PtHfSe3Te, P substituting for Te (next to 1 Hf and 2 Pt) in a sheet, with 25% phosphorus; r2SCAN (remark: doubtful); work function φ 5.29 eV
orthorhombic tridymite (SiO2) (C2221), (110) surface plane, 8.7-Å-thick slab; HSE06@PBE; calculated energy gap 7.04 eV; vs observed: bulk SiO2 (phase not stated): band gap 9.0 eV (indirect)
NiSeS (P21/c); PBEsol; mean density of states in a window of roughly ±0.4 eV centred on E_F 0.678 states/eV per atom
Cr2Rb3Cl9 (P63/mmc), Re substituting for Cr, substitution level 1/4; HSE06 (remark: doubtful); calculated largest energy gap near the Fermi level 1.444 eV
B2 AuMg (Pm-3m), neutral Au-on-Mg antisite, cell size N_atoms = 32; PBEsol; mean density of states in a window of roughly ±0.4 eV centred on E_F 0.298 states/eV per atom
ordered MoS1.25Se0.75 (P3m1), neutral S-on-Mo antisite (site 4 of 4), cell size N_atoms = 36; LDA (remark: doubtful); total spin magnetic moment of the cell 0.091 Bohr magnetons
Cd2HgSeTe2 (P3m1), Zn substituting for Cd (next to 1 Se and 3 Te), 1 in 8; HSE06; calculated largest energy gap near the Fermi level 0.427 eV; calculated highest occupied to lowest unoccupied eigenvalue gap 0.427 eV
wurtzite MgS, (10-10) surface plane, 3.5-Å-thick slab; PBEsol; E_vac − E_CBM 2.81 eV
rhombohedral NbLiO3 (R3c), neutral Nb monovacancy, cell size N_atoms = 40; HSE06; calculated largest energy gap near the Fermi level 1.344 eV; calculated highest occupied to lowest unoccupied eigenvalue gap 0.177 eV; total spin magnetic moment of the cell 5 Bohr magnetons; highest spin magnetic moment among all atomic sites 0.901 Bohr magnetons; vs observed: undoped NbLiO3 (R3c): optical gap 3.8 eV (single crystal, approximate, absorption edge at 330 nm)
AlNaK2H6 (Fm-3m); PBEsol; average volume per atom 12.8 Å3/atom
21R-SiC, N substituting for C (site 7 of 7), with 14.3% nitrogen; PBEsol; calculated largest energy gap near the Fermi level 0.701 eV; calculated highest occupied to lowest unoccupied eigenvalue gap 0.000 eV; vs observed: undoped SiC (21R, R3m): band gap 2.86 eV (4.2 K, indirect, exciton gap (exciton binding energy not added))
MgGeP2 (Pna21), (010) surface plane, 8.2-Å-thick slab; r2SCAN; mean distance to the closest neighbouring atom 2.328 Å; separation of the film's two opposite outermost atomic planes 6.890 Å; minimum nearest-neighbour distance 2.188 Å